Simulation summary

Formula; Case; Theory; Remark; Result
Mo(C6H6)2(ads) → Mo(C6H6)(ads) + C6H6(ads) on O-covered Mo(321), initial O coverage 10.8 atoms nm⁻²; surface cell area 1.67 nm²; harmonic transition-state theory on optB88-vdW//rev-vdW-DF2; "the same calculation in rev-vdW-DF2 missed its lab check on clean surfaces' barriers; includes a transfer of charge that depends on the cell, and is probably overstated; an adsorbed state may be short-lived; it may split as it lands; the barrier may be far too high, as the top wasn't joined to the reactant; no saddle, as the path falls straight to the products; may be too fast, as any rise to the separated fragments isn't counted"; "log10 k_fwd (s⁻¹) at 200 °C -11.7; log10 k_fwd (s⁻¹) at 300 °C -7.4; log10 k_fwd (s⁻¹) at 400 °C -4.4"
the reaction Hf(MeCp)(CH3)* → Hf(CH3)* + (MeCp)* on Si-terminated HfSi(210) (axes b < c < a); -; harmonic transition-state theory on r²SCAN+rVV10//rev-vdW-DF2; the same calculation in rev-vdW-DF2 missed its lab check on barriers; "log10 k_fwd (s⁻¹) at 200 °C -12.9; log10 k_fwd (s⁻¹) at 300 °C -8.4; log10 k_fwd (s⁻¹) at 400 °C -5.2; base-10 logarithm of the per-site reverse rate constant in s⁻¹ at 300 °C and unit coverages 6.7"
the reaction CH2CCH(CH2)O* + O* → CH2CH(O)CCH* + OH* on Rh(100); -; harmonic transition-state theory on RPBE//rev-vdW-DF2; a lower path, on which other bonds change too, may exist; "log10 of the forward rate constant in site⁻¹ s⁻¹ at 200 °C and unit coverages 2.2; log10 of the forward rate constant in site⁻¹ s⁻¹ at 300 °C and unit coverages 4.0; log10 of the forward rate constant in site⁻¹ s⁻¹ at 400 °C and unit coverages 5.3; base-10 logarithm of the per-site reverse rate constant in s⁻¹ at 300 °C and unit coverages 0.0"
Al(CH3)2F* → Al(CH3)2* + F* step on Al-terminated D0₂₃-ZrAl3(110); -; harmonic transition-state theory on RPBE//rev-vdW-DF2; -; "log10 k_fwd (s⁻¹) at 200 °C 9.0; log10 k_fwd (s⁻¹) at 300 °C 9.8; log10 k_fwd (s⁻¹) at 400 °C 10.4; base-10 logarithm of the per-site reverse rate constant in s⁻¹ at 300 °C and unit coverages 11.1; log10 of the reactive sticking probability at 300 °C -2.1"
surface reaction SiCl4_ad → SiCl3_ad + Cl_ad on Si-terminated MoSi2(112) (tetragonal phase) in the presence of 5.6 coadsorbed I per nm²; surface cell area 1.24 nm²; harmonic transition-state theory on optB88-vdW//rev-vdW-DF2; "the same calculation in rev-vdW-DF2 missed its lab check on clean surfaces' barriers; the surface itself rearranges; the barrier may be too high, as the path starts above the reactants' lowest state; the layer rearranges into a higher form than its reference, and a lower one may exist; the search may have missed a lower arrangement of the layer; may be too fast, as any rise to the separated fragments isn't counted"; "log10 k_fwd (s⁻¹) at 200 °C -10.8; log10 k_fwd (s⁻¹) at 300 °C -6.8; log10 k_fwd (s⁻¹) at 400 °C -4.1"
cyclo[CCCH2CH2CHCHCH2CH2](ads) + O(ads) → cyclo[CCCH2CH2CCHCH2CH2](ads) + OH(ads) on Ir(100); -; harmonic transition-state theory on RPBE//rev-vdW-DF2; -; "log10 of the forward rate constant in site⁻¹ s⁻¹ at 200 °C and unit coverages 2.2; log10 of the forward rate constant in site⁻¹ s⁻¹ at 300 °C and unit coverages 4.1; log10 of the forward rate constant in site⁻¹ s⁻¹ at 400 °C and unit coverages 5.4; base-10 logarithm of the per-site reverse rate constant in s⁻¹ at 300 °C and unit coverages -0.2"
the reaction AlH(CH3)2* + Ti(CH3)Cl3* → AlH(CH3)2Cl* + Ti(CH3)Cl2* on Al-terminated Al3Ti(110); -; harmonic transition-state theory on optB88-vdW//rev-vdW-DF2; the same calculation in rev-vdW-DF2 missed its lab check on barriers; "log10 of the forward rate constant in site⁻¹ s⁻¹ at 200 °C and unit coverages 8.4; log10 of the forward rate constant in site⁻¹ s⁻¹ at 300 °C and unit coverages 9.3; log10 of the forward rate constant in site⁻¹ s⁻¹ at 400 °C and unit coverages 9.9; base-10 logarithm of the per-site reverse rate constant in s⁻¹ at 300 °C and unit coverages 11.2"
dissociation of adsorbed Ru(chd)(CO) into adsorbed Ru(CO) and adsorbed chd on Ru(0001); chd: 1,3-cyclohexadiene; harmonic transition-state theory on r²SCAN+rVV10//rev-vdW-DF2; "the same calculation in rev-vdW-DF2 missed its lab check on barriers; an adsorbate's ring lies on the surface, and has nearly left its metal; close to its periodic image, so may depend on the cell's size; DFT didn't follow the whole path"; "log10 k_fwd (s⁻¹) at 200 °C 3.9; log10 k_fwd (s⁻¹) at 300 °C 5.5; log10 k_fwd (s⁻¹) at 400 °C 6.6"
Mo(HCl)(NH2)Cl4* → Mo(NH2)Cl4* + HCl* on the Mo/N-terminated β-Mo2N(001) surface; -; harmonic transition-state theory on rev-vdW-DF2; this method missed its lab check on barriers; "log10 k_fwd (s⁻¹) at 200 °C 12.3; log10 k_fwd (s⁻¹) at 300 °C 12.4; log10 k_fwd (s⁻¹) at 400 °C 12.4; base-10 logarithm of the per-site reverse rate constant in s⁻¹ at 300 °C and unit coverages -8.5"
the reaction AlH(CH3)2* → AlH(CH3)* + CH3* on Al/Rh-terminated RhAl(110) precovered with 15.8 Al per nm²; 1.01 nm² cell; harmonic transition-state theory on RPBE//rev-vdW-DF2; the surface itself rearranges; "log10 k_fwd (s⁻¹) at 200 °C 12.0; log10 k_fwd (s⁻¹) at 300 °C 12.1; log10 k_fwd (s⁻¹) at 400 °C 12.2; log10 of the reactive sticking probability at 300 °C 0.0"
Al(N(CH3)2)3F* → Al(N(CH3)2)3* + F* on the Al/Ru-terminated RuAl(110) surface; -; harmonic transition-state theory on r²SCAN+rVV10//rev-vdW-DF2; "the same calculation in rev-vdW-DF2 missed its lab check on barriers; a much lower path may exist; the slab's lower magnetic state isn't used"; "log10 k_fwd (s⁻¹) at 200 °C 1.9; log10 k_fwd (s⁻¹) at 300 °C 4.1; log10 k_fwd (s⁻¹) at 400 °C 5.6; base-10 logarithm of the per-site reverse rate constant in s⁻¹ at 300 °C and unit coverages 6.9"
the reaction Al(N(CH3)2)2(EtCp)* → Al(N(CH3)2)2* + (EtCp)* on Al-terminated Ni2Al3(10-11); -; harmonic transition-state theory on RPBE//rev-vdW-DF2; an adsorbate's ring lies on the surface, and has nearly left its metal; "log10 k_fwd (s⁻¹) at 200 °C 7.7; log10 k_fwd (s⁻¹) at 300 °C 8.7; log10 k_fwd (s⁻¹) at 400 °C 9.4"
reaction TiCpCl3* → TiCl3* + (Cp)* on Al-terminated γ-TiAl(110) precovered with 6.6 H per nm²; surface cell area 1.37 nm²; harmonic transition-state theory on r²SCAN+rVV10//rev-vdW-DF2; "the same calculation in rev-vdW-DF2 missed its lab check on clean surfaces' barriers; the energy of spin polarization is rev-vdW-DF2's; the layer rearranges into a lower form than its reference; counts from the reactant's rearranged layer; the top may be too high, as its layer is in a higher form than the reactant's; DFT didn't follow the whole path; the slab's lower magnetic state isn't used; may be too fast, as any rise to the separated fragments isn't counted"; "log10 k_fwd (s⁻¹) at 200 °C 1.9; log10 k_fwd (s⁻¹) at 300 °C 3.8; log10 k_fwd (s⁻¹) at 400 °C 5.2"
*CoCl2 + *SiCl3 → *CoCl + *SiCl4 on the mixed Co/Si-terminated CoSi2(110) surface; -; harmonic transition-state theory on r²SCAN+rVV10//rev-vdW-DF2; "the same calculation in rev-vdW-DF2 missed its lab check on barriers; the saddle is only one stage's, and another may be higher; a much lower path may exist; DFT didn't follow the whole path"; "log10 of the forward rate constant in site⁻¹ s⁻¹ at 200 °C and unit coverages -10.8; log10 of the forward rate constant in site⁻¹ s⁻¹ at 300 °C and unit coverages -6.6; log10 of the forward rate constant in site⁻¹ s⁻¹ at 400 °C and unit coverages -3.7; base-10 logarithm of the per-site reverse rate constant in s⁻¹ at 300 °C and unit coverages -6.6"
the reaction Co(CH2CHCH2)(CO)3* → Co(CO)3* + CH2CHCH2* on Co/Si-terminated CoSi(100) precovered with 6.4 Cl per nm²; 1.56 nm² cell; harmonic transition-state theory on rev-vdW-DF2; "this method missed its lab check on clean surfaces' barriers; the surface itself rearranges; the layer rearranges into a higher form than its reference, and a lower one may exist; only an estimate, as no saddle converged; may be too fast, as any rise to the separated fragments isn't counted"; "log10 k_fwd (s⁻¹) at 200 °C -4.0; log10 k_fwd (s⁻¹) at 300 °C -0.8; log10 k_fwd (s⁻¹) at 400 °C 1.4; log10(sr) at 300 °C, with sr the reactive sticking coefficient without blocking by the layer -17.1"
reaction Al(CH3CH(CH2)CH3)2(acac)* → Al(CH3CH(CH2)CH3)(acac)* + CH3CH(CH2)CH3* on Al/Cu-terminated η2-CuAl(001) (axes b < c < a); acac: acetylacetonate; harmonic transition-state theory on optB88-vdW//rev-vdW-DF2; the same calculation in rev-vdW-DF2 missed its lab check on barriers; "log10 k_fwd (s⁻¹) at 200 °C 7.8; log10 k_fwd (s⁻¹) at 300 °C 8.7; log10 k_fwd (s⁻¹) at 400 °C 9.3; base-10 logarithm of the per-site reverse rate constant in s⁻¹ at 300 °C and unit coverages 2.7; log10 of the reactive sticking probability at 300 °C 0.0"
the reaction WOF4* → WOF3* + F* on Si-terminated tetragonal WSi2(112) precovered with 7.2 H per nm²; 1.24 nm² cell; harmonic transition-state theory on rev-vdW-DF2; "this method missed its lab check on clean surfaces' barriers; the barrier may be too high, as the path starts above the reactants' lowest state; the layer rearranges into a higher form than its reference, and a lower one may exist; may be too fast, as any rise to the separated fragments isn't counted"; "log10 k_fwd (s⁻¹) at 200 °C 5.5; log10 k_fwd (s⁻¹) at 300 °C 6.7; log10 k_fwd (s⁻¹) at 400 °C 7.5"
reaction Cu(P(CH3)3)(acac)* → Cu(acac)* + P(CH3)3* on Al-terminated θ-CuAl2(001) precovered with 5.5 CH3 per nm²; 1.83 nm² cell, acac: acetylacetonate; harmonic transition-state theory on r²SCAN+rVV10//rev-vdW-DF2; "the same calculation in rev-vdW-DF2 missed its lab check on clean surfaces' barriers; the surface itself rearranges; the layer rearranges into a higher form than its reference, and a lower one may exist; it may split as it lands; the saddle has no imaginary mode on a rigid slab; may be too fast, as any rise to the separated fragments isn't counted; further bonds break past the saddle"; "log10 k_fwd (s⁻¹) at 200 °C -3.7; log10 k_fwd (s⁻¹) at 300 °C -1.0; log10 k_fwd (s⁻¹) at 400 °C 0.9"
reaction Al(N(CH3)2)3* → Al(N(CH3)2)2* + N(CH3)2* on Al/Ni-terminated NiAl(110) precovered with 2.4 Me-amd per nm²; 1.64 nm² cell, Me-amd: N,N'-dimethylacetamidinate; harmonic transition-state theory on RPBE//rev-vdW-DF2; "the saddle has no imaginary mode on a rigid slab; may be too fast, as any rise to the separated fragments isn't counted; the reactant is unbound in this method, so this means little"; "log10 k_fwd (s⁻¹) at 200 °C 1.6; log10 k_fwd (s⁻¹) at 300 °C 3.6; log10 k_fwd (s⁻¹) at 400 °C 5.0"
surface reaction MoCl4(ads) + SiH3(ads) → MoCl3(ads) + SiH3Cl(ads) on Si-terminated Mo5Si3(110); -; harmonic transition-state theory on RPBE//rev-vdW-DF2; "a bond is so stretched that an adsorbate may be little more than its pieces; the barrier may be far too high, as the path may not begin at the reactant's lowest pose; the path may not begin at the reactant's pose"; "log10 of the forward rate constant in site⁻¹ s⁻¹ at 200 °C and unit coverages -0.1; log10 of the forward rate constant in site⁻¹ s⁻¹ at 300 °C and unit coverages 2.2; log10 of the forward rate constant in site⁻¹ s⁻¹ at 400 °C and unit coverages 3.8"
reaction HCl* → Cl* + H* on Ru/Si-terminated CsCl-type RuSi(110) precovered with 3.1 Cl per nm²; surface cell area 0.97 nm²; harmonic transition-state theory on rev-vdW-DF2; "this method missed its lab check on clean surfaces' barriers; an adsorbed state may be short-lived"; "log10 k_fwd (s⁻¹) at 200 °C 12.6; log10 k_fwd (s⁻¹) at 300 °C 12.5; log10 k_fwd (s⁻¹) at 400 °C 12.5"
reaction Ni(CH2CHCH2)(Cp)* → Ni(Cp)* + CH2CHCH2* on Ni/Si-terminated NiSi(111) precovered with 1.9 (Cp) per nm²; surface cell area 1.54 nm²; harmonic transition-state theory on optB88-vdW//rev-vdW-DF2; "the same calculation in rev-vdW-DF2 missed its lab check on clean surfaces' barriers; DFT didn't follow the whole path; may be too fast, as any rise to the separated fragments isn't counted"; "log10 k_fwd (s⁻¹) at 200 °C 11.9; log10 k_fwd (s⁻¹) at 300 °C 12.1; log10 k_fwd (s⁻¹) at 400 °C 12.3; log10(sr) at 300 °C, with sr the reactive sticking coefficient without blocking by the layer 0.0"
reaction Rh(CH2CHCH2)(CO)2* → Rh(CH2CHCH2)(CO)* + CO* on Si-terminated MnP-type RhSi(011) (axes b < a < c) precovered with 7.6 CH3 per nm²; surface cell area 1.58 nm²; harmonic transition-state theory on optB88-vdW//rev-vdW-DF2; "the same calculation in rev-vdW-DF2 missed its lab check on clean surfaces' barriers; the layer rearranges into a higher form than its reference, and a lower one may exist; the barrier may be far too high, as the path may not begin at the reactant's lowest pose; the search may have missed a lower arrangement of the layer; may be too fast, as any rise to the separated fragments isn't counted"; "log10 k_fwd (s⁻¹) at 200 °C 5.6; log10 k_fwd (s⁻¹) at 300 °C 6.9; log10 k_fwd (s⁻¹) at 400 °C 7.9"
reaction SiH3Cl* → SiH2Cl* + H* on Si-terminated C54-TiSi2(111) precovered with 3.9 (Cp) per nm²; surface cell area 1.82 nm²; harmonic transition-state theory on rev-vdW-DF2; "this method missed its lab check on clean surfaces' barriers; the layer has a lower arrangement that the search missed; the barrier may be too high, as the path starts above the reactants' lowest state; the path may rise further; only an estimate, as no saddle converged"; "log10 k_fwd (s⁻¹) at 200 °C -0.1; log10 k_fwd (s⁻¹) at 300 °C 1.8; log10 k_fwd (s⁻¹) at 400 °C 3.2; log10(sr) at 300 °C, with sr the reactive sticking coefficient without blocking by the layer -10.5"